Simulation summary

BaPdZnSn2 (space group P4/nmm) | r2SCAN | ε′(633 nm) -4.9 | imaginary part of the dielectric function at 633 nm 11
cubic Ba2Ca6Rh (space group Fm-3m) | r2SCAN | ε′(633 nm) -3.4 | imaginary part of the dielectric function at 633 nm 9.8
orthorhombic Y4AlSn3 (space group Pmm2) | r2SCAN | ε′(633 nm) 7.9 | imaginary part of the dielectric function at 633 nm 13
tetragonal Ti2NiAl (space group I4/mmm) | r2SCAN | ε′(633 nm) 3.5 | imaginary part of the dielectric function at 633 nm 18
tetragonal LaCuPO (space group P4/nmm) | r2SCAN | ε′(633 nm) 8.9 | imaginary part of the dielectric function at 633 nm 2.3
La4GeSb2Te (space group P2/m) | r2SCAN+rVV10 | ε′(633 nm) 7.2 | imaginary part of the dielectric function at 633 nm 8.8
orthorhombic YZr2In (space group Cmcm) | r2SCAN | ε′(633 nm) -2.6 | imaginary part of the dielectric function at 633 nm 13
orthorhombic Y3MgAg3In2 (space group Amm2) | r2SCAN | ε′(633 nm) -5.1 | imaginary part of the dielectric function at 633 nm 19